DFT results

r²SCAN predicts that an O atom (bonded to 2 Ga and 1 Zn; 3.67 Å from the defect) at interstitial H (charge -1; as H on metal; nearest metals In at 1.7 Å, Ga at 2.7 Å, Zn at 3.0 Å, Zn at 3.3 Å and Ga at 3.5 Å) in amorphous InGaZnO4 of low density (5.24 g/cm³) (remark: not checked against measurements; a learned potential made the glass; usually not the lowest form at this charge; without the cell's charged background, about 0.2 eV higher per unit of positive charge; with the core hole its sign may differ) has an initial-state O 1s core-level binding energy shift relative to the O average in the defect-free film of 0.12 eV and a ΔEB(O 1s, initial state) with respect to the same site in the defect-free cell of 0.01 eV.